HfTiS4 (I-4) was studied in PET-MAD-S 1.6+D3(BJ) (machine-learned potential), where its lowest optical phonon at the zone centre (negative if imaginary) equals 81.28 cm⁻¹.